DFT results

| Compound | Symmetry | Method | Remark | Result |
|---|---|---|---|---|
| V6W5Mo | Immm | r²SCAN | - | average partial charge on vanadium by Bader partitioning 0.72 e; average partial charge on tungsten by Bader partitioning -0.77 e; average partial charge on molybdenum by Bader partitioning -0.47 e |
| BaNi2Sb2 | I4/mmm | r²SCAN | - | average atomic basin volume of barium from Bader analysis 26.3 Å^3; average atomic basin volume of nickel from Bader analysis 15.9 Å^3; average atomic basin volume of antimony from Bader analysis 28.3 Å^3 |
| PrMg | Pm-3m | r²SCAN | - | unscreened plasma frequency 3.48 eV; rms electron group velocity at E_F 3.60 ×10⁵ m/s; ρλ 16.3 ×10⁻¹⁶ Ω m² |
| Hf6InSn | P4/mmm | r²SCAN | - | DOS at the Fermi level (SOC included) 0.73 per eV per atom |
| vacancy-ordered double perovskite Rb2TeI6 | P4/mnc | r2SCAN+rVV10 | - | V_zz(Rb) 2.15 ×10²¹ V/m²; Rb-site field-gradient asymmetry parameter 0.39; modulus of the rubidium nuclear quadrupole coupling e²Qq/h 6.93 MHz; frequency of the uppermost Rb NQR line 3.55 MHz; V_zz(Te) 3.28 ×10²¹ V/m²; Te-site field-gradient asymmetry parameter 0.00 |
| LaHfAu2Ga2 | P-6m2 | r²SCAN | - | absorptive part of the interband relative permittivity at 3 eV 14; absorptive part of the interband relative permittivity at 5 eV 8.8 |
| Zr4Se5S | C2/m | r²SCAN | - | average partial charge on zirconium by Bader partitioning 1.83 e; average partial charge on selenium by Bader partitioning -1.10 e; average partial charge on sulfur by Bader partitioning -1.84 e |
| FeNi5Cu2 | I4/mmm | r²SCAN | - | 11 component of the elastic stiffness tensor in Voigt notation 273 GPa; 12 component of the elastic stiffness tensor in Voigt notation 154 GPa; 13 component of the elastic stiffness tensor in Voigt notation 170 GPa; 33 component of the elastic stiffness tensor in Voigt notation 258 GPa; 44 component of the elastic stiffness tensor in Voigt notation 134 GPa; 66 component of the elastic stiffness tensor in Voigt notation 119 GPa |
| HgC4N2H4Br2 | C2/m | r2SCAN+rVV10 | - | ratio of bulk to shear moduli (K/G) 2.80; longitudinal elastic wave velocity (v_l) 2.62 km/s; transverse sound velocity 1.29 km/s; average acoustic velocity 1.45 km/s; θ_D 179 K; κ_ph,min 0.50 W/m-K |
| Rb3SmCl6 | P21/c | HSE | 4f levels left out | computed band-gap energy 6.72 eV |
| CsWCl6 | C2/c | r2SCAN+U+rVV10 | - | largest sphere-integrated spin magnetic moment 0.64 μ_B; mean spin-splitting energy over the uppermost 1 eV of the occupied bands 0.058 eV; avg. spin splitting (CBM to CBM + 1 eV) 0.032 eV; energy difference E_non-AM − E_AM between the most stable non-altermagnetic and altermagnetic orders 0.2 meV per magnetic atom |
| Cu2HgSiTe2Se2 | C2 | r2SCAN+rVV10 | - | band center ε_5s − E_VBM of occupied Te states -11.89 eV; n(Te 5p) per atom summed over filled states 4.5; band center ε_5p − E_VBM of occupied Te states -3.37 eV; n(Se 4p) per atom summed over filled states 4.7; band center ε_4p − E_VBM of occupied Se states -3.96 eV |
| C13H14Cl2CoN2 | P21/m | r2SCAN+rVV10 | - | atomic volume 10.3 Å³ per atom |
| NdNiSn | Pnma | r²SCAN | - | 44 component of the elastic stiffness tensor in Voigt notation 48.4 GPa; 55 component of the elastic stiffness tensor in Voigt notation 41.2 GPa; 66 component of the elastic stiffness tensor in Voigt notation 49.4 GPa |
| CaBe2Ge2-type SmNi2As2 | - | r²SCAN | - | average atomic basin volume of samarium from Bader analysis 17.6 Å^3; average atomic basin volume of nickel from Bader analysis 13.0 Å^3; average atomic basin volume of arsenic from Bader analysis 18.7 Å^3 |
| Sr2In5Sn | I4mm | r²SCAN | - | bulk resistivity times mean free path along the axis where the product is largest 23.9 ×10⁻¹⁶ Ω m² |
| Sr2CaBi2 | Ibam | r2SCAN+rVV10 | - | atomic volume 39.4 Å³ per atom |
| Sn3B3O7F | Pna21 | r²SCAN | - | 11 component of the elastic stiffness tensor in Voigt notation 46.1 GPa; 12 component of the elastic stiffness tensor in Voigt notation 17.4 GPa; 13 component of the elastic stiffness tensor in Voigt notation 17.8 GPa; 22 component of the elastic stiffness tensor in Voigt notation 72.4 GPa; 23 component of the elastic stiffness tensor in Voigt notation 5.9 GPa; 33 component of the elastic stiffness tensor in Voigt notation 43.0 GPa |
| Y5SiSe5 | C2/m | r2SCAN+rVV10 | - | V_zz(Si) 0.88 ×10²¹ V/m²; Si-site field-gradient asymmetry parameter 0.34 |
| LiLaZr2N4 | Cmcm | r²SCAN | - | m_e* 0.42 mₑ |
| TbTmO2(OH)2 | Pm | r²SCAN | 4f levels left out | formation energy relative to the convex hull 3 meV/atom; D_calc 7.58 g/cm^3 |
| C5H7N2O3PZn | P21/c | r2SCAN+rVV10 | - | N–H nearest-neighbor distance 1.01 angstrom; C–H nearest-neighbor distance 1.08 angstrom; C–N nearest-neighbor distance 1.34 angstrom; P–H nearest-neighbor distance 1.41 angstrom; P–O nearest-neighbor distance 1.52 angstrom; Zn–O nearest-neighbor distance 1.93 angstrom |
| LiMnPaO5 | C2/c | r2SCAN+U | - | magnetisation μ_0M 0.41 T |
| CaInUCl6 | P-31c | r2SCAN+U | - | computed band-gap energy 2.39 eV |
| Ca4MgIn3 | R-3m | r²SCAN | - | absorption cross section per unit volume of a small sphere in water from 400 to 700 nm 23 μm²/μm³; absorption cross section per unit volume of a small sphere in water from 700 to 1350 nm 7.4 μm²/μm³ |
| Lu3Ni6Si2 | Im-3m | r²SCAN | - | average atomic basin volume of lutetium from Bader analysis 15.1 Å^3; average atomic basin volume of nickel from Bader analysis 13.3 Å^3; average atomic basin volume of silicon from Bader analysis 16.1 Å^3 |
| Rb2BrF6 | C2/m | r2SCAN shifted to the HSE06 gap | - | computed absorption onset relative to the band gap 0.01 eV; threshold energy for direct absorption of 10 per micrometer 2.35 eV; α_direct at λ = 589 nm 0.00 per μm; ideal solar cell efficiency for a 0.5 μm thick absorber with direct absorption only 3.6 % |
| Rb2GeTe3O12 | R-3m | HSE | - | computed direct band gap 2.84 eV; bandgap calculated with spin–orbit coupling (SOC) 2.59 eV; computed SOC-corrected minimum direct gap 2.85 eV |
| WPt5Zn4 | P4/mmm | r²SCAN | - | bulk resistivity times mean free path along the axis where the product is largest 18.1 ×10⁻¹⁶ Ω m² |
| Nb3MoIr4 | Pmmm | r²SCAN | - | unscreened free-carrier plasma energy ħω_p 6.52 eV; smallest principal Drude plasma energy ħω_p 5.96 eV; energy of the lowest plasmon mode 13.39 eV; absorptance averaged over the solar spectrum in the opaque limit 37 %; T_lum (film thickness 10 nm) 14 %; spectral width of the indefinite-permittivity range 0.00 eV |
| Sc6CoBi2 | P-62m | r²SCAN | - | DOS at E_F 0.60 per eV per atom |
| RbK2In3F12 | R-3m | r2SCAN shifted to the HSE06 gap | - | refractive index in the long-wavelength limit 1.40; high-frequency dielectric constant 1.96; index of refraction at 589 nm 1.41; zero-frequency electronic birefringence Δn(0) 0.020; birefringence at 589 nm 0.021; reciprocal dispersive power 79 |